Simulation summary

We ran rev-vdW-DF2 on a 2D sheet of MoTe₂ (parallel-stacked bilayer, Te on top of Te) and found that its adhesion energy between the two layers is 0.211 J/m². We ran PBE+D3(BJ) on a 2D sheet of SnS₂ (bilayer, 0° twist, S over deeper-lying S) and found that its adhesion energy between the two layers is 0.308 J/m². We ran PBE+D3(BJ) on a 2D sheet of InSe (180°-twisted bilayer with Se in the hollow position) and found that its adhesion energy between the two layers is 0.299 J/m².